{"compound": "RuBe4", "space_group": "Cmcm", "method": "DFT-PBEsol", "E_f [eV atom⁻¹]": -0.26}